1. ScPd₅Te (P4/mmm, no. 123): r2SCAN meta-GGA rigidity modulus 44 GPa, elastic modulus (E) 118 GPa
2. Ba₁₂CaAu₇(101̄0) (R3̄, no. 148): r2SCAN meta-GGA work function Φ 2.25 eV
3. GdNiZn (Pnma): r2SCAN meta-GGA (remark: the magnetic order is undecided) max. atomic moment 7.09 μB, spontaneous magnetization 0.00 T, absolute value of the spin polarization at EF 0.00 %, energy advantage of parallel spin alignment over the best alternative arrangement -2 meV per magnetic atom
4. InGeS3 (P-31m): r2SCAN+rVV10 magnetic moment per atom 0.00 Bohr magnetons per atom
5. BaSn₃S₄ (Pm, no. 6): a fit to the RPA's screening (on r2SCAN's bands) inverse range of the dielectric screening 1.21 Å⁻¹
6. Sc2ZrN3 (Immm): r2SCAN meta-GGA theoretical density 5.33 g cm⁻³, energy above the lowest-energy combination of other phases -1 meV atom⁻¹, cohesive energy Ec 6.83 eV atom⁻¹, density of states at the Fermi level 0.19 per eV per atom
7. TiSn₄O₁₀ (P1̄, no. 2): HSE06 hybrid DFT computed VBM–CBM gap 3.68 eV
8. La₆CoIn₂ (C2/m, no. 12): r2SCAN meta-GGA theoretical density 6.51 g cm⁻³, energy above the lowest-energy combination of other phases 15 meV atom⁻¹, cohesive energy Ec 4.04 eV atom⁻¹, density of states at the Fermi level 0.92 per eV per atom
9. ZnAl2GeN4 (I-42m): HSE06+D3 heat of formation -0.95 eV atom⁻¹
10. La₅Si₄ (P4₁2₁2, no. 92): r2SCAN, for its lowest face surface energy 0.91 J/m^2, work function Φ 2.72 eV
11. alpha-MnMoO4-type CrVO4 (C2/m): r2SCAN+U rigidity modulus 63 GPa, elastic modulus (E) 168 GPa
12. ZnGaPS (R3m), (11-20) surface: r2SCAN+rVV10 depth of the conduction band minimum below the vacuum level in semilocal DFT 3.50 eV, semilocal IP 5.75 eV
13. LaPt₂Si₂(100) (P4/nmm, no. 129): r2SCAN+rVV10 surface energy per unit area 1.52 J/m^2
14. A15 Ta₃Au, He at an interstitial site: r2SCAN meta-GGA single-atom helium binding energy in the host -3.22 eV, change in cell volume induced by one extra helium atom 5.5 Å³
15. Rb₃TlAu₆Se₅ (P31m, no. 157): r2SCAN+rVV10 volume 30.2 A^3/atom
16. ErAgTe₂ (P3m1, no. 156): HSE06 hybrid DFT theoretical density 6.97 g cm⁻³, energy above the lowest-energy combination of other phases 13 meV atom⁻¹ [experiment: density 7.8 g/cm³ (trigonal, CuScS2 type, single crystal, X-ray)]
17. CuMg₂AlTe₄ (Pmn2₁, no. 31): r2SCAN+rVV10 heat of formation -0.69 eV atom⁻¹
18. kesterite-type CuZn₂InS₄: DD-r2SCANH with spin-orbit coupling computed VBM–CBM gap 2.24 eV
19. Ti₃NbC₂ (R3̄m, no. 166), O at an interstitial site: r2SCAN meta-GGA single-atom oxygen binding energy in the host 6.28 eV, change in cell volume induced by one extra oxygen atom -0.1 Å³, change in the cell's net magnetic moment due to a single oxygen interstitial 0.00 μB
20. Sc₃ZrO₆(110) (Ia3̄, no. 206): r2SCAN+rVV10 surface energy per unit area 1.41 J/m^2
21. Sm₂Ta₃O₈S₂ (Pbam, no. 55): r2SCAN meta-GGA heat of formation -3.06 eV atom⁻¹
22. ScHf₆N (C2/c, no. 15): r2SCAN meta-GGA incompressibility 118 GPa
23. MgCd2Se3 (Cmc21): r2SCAN+rVV10 rigidity modulus 15 GPa, elastic modulus (E) 41 GPa
24. SnW₂O₈(010) (P2/c, no. 13): r2SCAN meta-GGA ionization potential (IP) 9.25 eV
25. Ag₂GeSe₂S (Cmc2₁, no. 36), element: Ag: r2SCAN+rVV10, harmonic lowest zone-center optical phonon frequency from r2SCAN (imaginary modes shown as negative) 21 cm⁻¹, highest zone-centre mode frequency from r²SCAN, neglecting LO–TO splitting 340 cm⁻¹, min. cell-doubling phonon freq. (r2SCAN, imaginary as negative) -12 cm⁻¹, softest unstable phonon frequency calculated with the r2SCAN functional (negative, or 0 if there is none) -12 cm⁻¹, phonon cutoff frequency from r2SCAN 358 cm⁻¹
26. Ba₈Zn₇Rh(CO₃)₈F₁₆ (Pm, no. 6): r2SCAN meta-GGA volume 12.6 A^3/atom
27. RbHoTe2 (R-3m): HSE06 hybrid DFT (remark: 4f levels left out) computed smallest direct gap 2.95 eV, computed electronic band gap Eg with SOC included 1.66 eV
28. Cu₂AlSe₃ (Cc, no. 9): r2SCAN+rVV10 theoretical density 5.16 g cm⁻³, energy above the lowest-energy combination of other phases -2 meV atom⁻¹, cohesive energy Ec 3.91 eV atom⁻¹, density of states at the Fermi level 0.51 per eV per atom
29. Ag₈Cd₄SnSi₃S₁₆ (I4̄m2, no. 119): r2SCANh volume 22.8 A^3/atom
30. CaPtCd (Pnma, no. 62): r2SCAN meta-GGA heat of formation -0.79 eV atom⁻¹
31. LaAsTe (Pnma), (111) surface: band alignment (HSE06, as a correction to r2SCAN+rVV10) CBM energy above the H⁺/H₂ level at pH 7 (HSE06) 0.25 eV, VBM offset below the O₂/H₂O redox level at pH 7 (HSE06) -1.04 eV, HSE06 limiting driving force for water splitting at pH 7 on the most stable surface -1.04 eV
32. Pd₂₁Ge₈ (I4₁/a, no. 88): r2SCAN meta-GGA mean energy for a set of vacant lattice sites 0.83 eV